| crystal | symmetry | case | functional | remark | G/A (ballistic) across (001) [×10¹⁵ S/m²] | G/A (ballistic) across (100) [×10¹⁵ S/m²] | G/A (ballistic) across (010) [×10¹⁵ S/m²] | G/A (ballistic) across (110) [×10¹⁵ S/m²] | G/A (ballistic) across (101) [×10¹⁵ S/m²] | G/A (ballistic) across (011) [×10¹⁵ S/m²] |
|---|---|---|---|---|---|---|---|---|---|---|
| orthorhombic AuTe2I | Pmma | r2SCAN-optimized geometry with lattice parameters b < c < a | r2SCAN | without dispersion, so weakly bound layers or chains may lie too far apart; its Fermi surface is small, so slight doping could change this greatly | 0.0270 | 0.0160 | 0.0424 | 0.0412 | 0.0263 | 0.0389 |